PBEsol on HSE06 geometries predicts that Al on Si's site next to S on Si's site in diamond cubic Si (Fd-3m) (charge 0, spin 1/2, about Cs symmetry, nucleus: Si with 3 Si at 2.32 Å, with the most spin) (remark: the isotropic part lacks core polarization) has an isotropic ²⁹Si hyperfine coupling a of -77.2 MHz and an axial ²⁹Si hyperfine coupling b (A∥ = a + 2b) of -28.2 MHz.